First-principles data

At the TM level, a neutral Rh vacancy in V6RhCu (Pm-3) (32-atom cell, from the pure elements) (remark: doubtful: it includes the strain energy of another functional's geometry) shows a formation energy of 4.62 eV.
At the HSE06 level, trigonal Ac1 O6 Sc1 Te1 (P312) shows an E_form of -2.60 eV atom⁻¹.
At the PBEsol level, the (010) surface of W2Mo13 (P-1) (12.8 Å film) (remark: doubtful: a label or description may not fit the structure that was computed) shows a WF of 4.20 eV.
At the r2SCAN level, a neutral Mg vacancy in MgHfCuZn (F-43m) (32-atom cell) shows a mean radial displacement of the defect's first coordination shell (positive outward) of -0.129 Å and a largest displacement of a host atom of 0.176 Å.
At the HSE06 level, C_i⁰ in monoclinic Ge4 Mo3 Si4 Ta1 (Pm) (24-atom cell) shows a density of states N(E) averaged over approximately E_F ± 0.4 eV of 0.108 states/eV per atom.
According to HSE06, the (110) face of monoclinic SrV3O8 (strontium vanadium oxide) (C2/m) (14.0 Å film) has a calculated energy gap of 2.42 eV.
According to r2SCAN+rVV10, Zr6MnSnPb (P-6) has a density of states N(E) averaged over approximately E_F ± 0.4 eV of 0.969 states/eV per atom.
At the HSE06 level, Sb_Br⁰ in hexagonal Br1 La5 Sb3 (P63/mcm) (36-atom cell, from the pure elements) (remark: doubtful: it includes the strain energy of another functional's geometry) shows a formation energy of 1.37 eV.
According to PBEsol0, Ra_Rb in tetragonal RbCuO (rubidium copper oxide) (I4/mmm) (1 in 12) (remark: doubtful) has a net magnetic moment of the simulation cell (spin only) of 0.250 μ_B and a maximum site-projected spin moment of 0.010 μ_B.
According to HISS, a neutral Ni vacancy (11-fold site) in Pd3Ni3Ag2Sn4 (P2/m) (24-atom cell) has a density of states N(E) averaged over approximately E_F ± 0.4 eV of 0.247 states/eV per atom.
At the HSE12s level, tetragonal intermetallic Pt3Al (P4/mbm) shows a density of states N(E) averaged over approximately E_F ± 0.4 eV of 0.413 states/eV per atom.
According to HSE06, D024 TiPt3 has a density of states N(E) averaged over approximately E_F ± 0.4 eV of 0.246 states/eV per atom.
At the PBEsol level, Cu_Ag in monoclinic YAgS2 (yttrium silver sulfide) (P2/m) (1 in 8) shows a substitution energy of -0.09 eV.
According to MACE-MPA-0 (machine-learned potential), a neutral Ge-on-Si antisite in La2Fe2GeSi (P4mm) (24-atom cell, from the pure elements) has a formation energy of 0.33 eV.
At the HSE06 level, the (100) face of monoclinic PdAuSn6Sb2 (palladium gold tin antimonide) (C2) (11.6 Å film) (remark: doubtful: the cells may differ in a second way, such as a distortion that only some of them made, so their differences needn't come from the stated change) shows a WF of 4.17 eV.
At the PBEsol level, V_Si⁰ (site 4 of 4) in orthorhombic Ge1 Si2 (Amm2) (36-atom cell) shows a calculated E_LUMO − E_HOMO of 0.000 eV.